Compound, Method, Remark, Result
Na on Mo's site in free-standing monolayer 2H-MoS2, HSE06 hybrid DFT, "a lower bound, as the guest's own compounds aren't counted; not checked against measurements", "E^f(q = 0) at the Mo-rich limit, Na chemical potential set by bulk bcc Na 6.41 eV; E^f(q = 0) at the S-rich limit, Na chemical potential set by bulk bcc Na 3.48 eV"
O_Se in free-standing monolayer 2H-WSe₂ under 2% biaxial compressive strain, r2SCAN+rVV10, not checked against measurements, neutral defect formation energy referenced to O₂ gas and solid Se -2.11 eV
"substitutional Ti–Te vacancy complex, with Ti at the Mo site, in freestanding monolayer 2H-MoTe₂", r2SCAN+rVV10, "a lower bound, as the guest's own compounds aren't counted; not checked against measurements", "zero-charge defect formation energy, molybdenum-rich growth conditions, bulk hcp Ti as reference phase 1.31 eV; zero-charge defect formation energy, tellurium-rich growth conditions, bulk hcp Ti as reference phase 0.98 eV"
Ni_S in free-standing monolayer 2H-WS₂, r2SCAN+rVV10, "a lower bound, as the guest's own compounds aren't counted; not checked against measurements", "formation energy of the neutral defect, W-rich, relative to face-centred cubic Ni 2.43 eV; formation energy of the neutral defect, S-rich, relative to face-centred cubic Ni 3.70 eV"